First-principles data

Compound & Case & Functional & Remark & Result \\
\hline
C on Si's site with added H near the interface of SiO2 on Si(001) & 3.8 Å into the Si from interface 1 & TASK & one site in one model; the same calculation in HSE06 missed its lab check & transition level above valence band of Si (0/-1) 0.88 eV \\
vacant O site near the interface of the HfO$_2$/SiO$_2$ stack on the (001) face of Si & 0.1 Å into the amorphous HfO2 from interface 2, the first interface of SiO2 with HfO2, at a site bonded to 2 Hf + 1 Si & hybrid DFT (HSE06) & one site in one model; one charge is only metastable; the glass itself may hold the carrier; a nearby site is lower; a lower state of another sort isn't counted; not converged with the cell's size; this method missed its lab check & transition level above valence band of Si (0/-1) 1.49 eV; transition level below conduction band of Si (0/-1) -0.37 eV; transition level above valence band of amorphous SiO2 (0/-1) 5.00 eV; transition level below conduction band of amorphous SiO2 (0/-1) 2.48 eV; transition level above valence band of amorphous HfO2 (0/-1) 4.69 eV; transition level below conduction band of amorphous HfO2 (0/-1) 0.87 eV \\
interstitial H near the interface of HfO2 on Si(001) & 6.9 Å into the amorphous HfO2 from interface 2, the lower (001) face of Si against HfO2, bonded to 1 O at charge +1, bonded to 2 Hf at charge -1 & DFT (r2SCAN) & one site in one model; one charge is only metastable; the same calculation in HSE06 missed its lab check & transition level above valence band of Si (+1/-1) 0.94 eV \\